CdFeF5 in C2/c by HSE06 hybrid DFT → calculated VBM–CBM gap 4.57 eV
AcHgIO6 in P312 by HSE06 hybrid DFT → calculated VBM–CBM gap 3.13 eV
Hf4CoP in P4/mcc, No. 124 by r2SCAN meta-GGA → calculated VBM–CBM gap 0.00 eV
MgTiO3 in P-1, No. 2 by HSE06 hybrid DFT → calculated VBM–CBM gap 5.25 eV; vs measured: MgTiO3 (R-3): band gap = 3.7 eV (298 K)
Cs5KI6 in C2/m, No. 12 by r2SCAN+rVV10 → calculated VBM–CBM gap 4.41 eV
Y6Ge2SbSe3 in C2/m by r2SCAN+rVV10 → calculated VBM–CBM gap 0.00 eV
NiMn3Cm4O12 in P-1, No. 2 by r2SCAN+U → calculated VBM–CBM gap 0.33 eV
Ba2FeAs2 in Ibam, No. 72 by HSE06 hybrid DFT → calculated VBM–CBM gap 0.42 eV